First-principles data

According to r²SCAN+U+rVV10, FeAgRb$_2$Cl$_6$ in Fm$\bar{3}$m has a mean atomic volume of 25.6 A^3/atom.